Simulation summary

## YB2C in Pbam
derived from the RPA on formation and cohesion (on PBEsol's orbitals) results
RPA heat of formation per unit mass: 1.999 kJ/g